DFT results

Q: What does DFT (r2SCAN) give for Ba3CaZn2 [P4/mmm]?
A: The Drude plasma frequency is 2.48 eV, the square root of the mean-square Fermi velocity is 3.35 ×10⁵ m/s, the electrical resistivity times electron MFP is 28.5 ×10⁻¹⁶ Ω m², the smallest principal plasma frequency is 1.78 eV, the maximum plasma energy ħω_p is 2.77 eV and the resistivity × MFP along the best axis is 23.2 ×10⁻¹⁶ Ω m².

Q: What does DFT (r2SCAN) give for Sr2Zn [I4/mmm]?
A: The Drude plasma frequency is 3.39 eV, the square root of the mean-square Fermi velocity is 5.94 ×10⁵ m/s, the electrical resistivity times electron MFP is 27.6 ×10⁻¹⁶ Ω m², the smallest principal plasma frequency is 3.20 eV, the maximum plasma energy ħω_p is 3.48 eV and the resistivity × MFP along the best axis is 24.3 ×10⁻¹⁶ Ω m².

Q: What does DFT (r2SCAN) give for BaSr2Mg2 [Cmcm]?
A: The Drude plasma frequency is 2.26 eV, the square root of the mean-square Fermi velocity is 3.79 ×10⁵ m/s, the electrical resistivity times electron MFP is 40.6 ×10⁻¹⁶ Ω m², the smallest principal plasma frequency is 1.01 eV, the maximum plasma energy ħω_p is 3.30 eV and the resistivity × MFP along the best axis is 21.3 ×10⁻¹⁶ Ω m².

Task: estimate the DFT (r2SCAN) result for Y2ZrNi2 [Immm].
Answer: Drude plasma frequency 3.08 eV, square root of the mean-square Fermi velocity 2.85 ×10⁵ m/s, electrical resistivity times electron MFP 16.5 ×10⁻¹⁶ Ω m², smallest principal plasma frequency 2.22 eV, maximum plasma energy ħω_p 3.58 eV and resistivity × MFP along the best axis 13.6 ×10⁻¹⁶ Ω m²

Task: estimate the r²SCAN+U result for Bi2MnTeO8 [C2/m].
Answer: Drude plasma frequency 1.28 eV, square root of the mean-square Fermi velocity 2.60 ×10⁵ m/s, electrical resistivity times electron MFP 80.7 ×10⁻¹⁶ Ω m², smallest principal plasma frequency 0.63 eV, maximum plasma energy ħω_p 1.67 eV and resistivity × MFP along the best axis 49.1 ×10⁻¹⁶ Ω m²

Task: estimate the r²SCAN+rVV10 result for Ba2Rh [P6_3mc].
Answer: Drude plasma frequency 2.14 eV, square root of the mean-square Fermi velocity 3.95 ×10⁵ m/s, electrical resistivity times electron MFP 43.9 ×10⁻¹⁶ Ω m², smallest principal plasma frequency 1.52 eV, maximum plasma energy ħω_p 2.39 eV and resistivity × MFP along the best axis 36.2 ×10⁻¹⁶ Ω m²

Q: What does DFT (r2SCAN) give for VCr2Ga [P4_2/mmc]?
A: The Drude plasma frequency is 2.58 eV, the square root of the mean-square Fermi velocity is 2.91 ×10⁵ m/s, the electrical resistivity times electron MFP is 22.5 ×10⁻¹⁶ Ω m², the smallest principal plasma frequency is 2.51 eV, the maximum plasma energy ħω_p is 2.61 eV and the resistivity × MFP along the best axis is 20.9 ×10⁻¹⁶ Ω m².

Task: estimate the DFT (r2SCAN) result for Sr4ZnIn [P4/mmm].
Answer: Drude plasma frequency 3.21 eV, square root of the mean-square Fermi velocity 5.64 ×10⁵ m/s, electrical resistivity times electron MFP 29.2 ×10⁻¹⁶ Ω m², smallest principal plasma frequency 2.45 eV, maximum plasma energy ħω_p 3.53 eV and resistivity × MFP along the best axis 22.9 ×10⁻¹⁶ Ω m²